Computed values

Calculations on a dilute Cu impurity in Ti3ZnN (space group Pm-3m) with r2SCAN meta-GGA (remark: it replaces Zn) yield a ΔH_soln (at solute saturation) of 0.23 eV and a volume change of -1.3 Å³ per solute atom. Calculations on a S-for-P substitution in BaP8 (space group P-1) (most favourable growth environment for this defect, position 2i, (x, y, z) = (0.1, 0.38, 0.67)) with r²SCAN with HSE06 band edges yield a midgap formation energy of 1.46 eV.